DFT results

| Compound | System | Theory | Remark | Mean Born effective charge of Sm along a [e] | Mean Born effective charge of Sm along b [e] | Mean Born effective charge of Sm along c [e] | Mean Born effective charge of Al along a [e] | Mean Born effective charge of Al along b [e] | Mean Born effective charge of Al along c [e] |
|---|---|---|---|---|---|---|---|---|---|
| perovskite polymorph of SmAlO₃ | Pnma, cell relaxed at zero pressure, pseudocubic frame with a ≤ b ≤ c | PBEsol on r²SCAN+rVV10 geometries | not checked against measurements | 3.96 | 4.22 | 4.22 | 2.95 | 2.91 | 2.91 |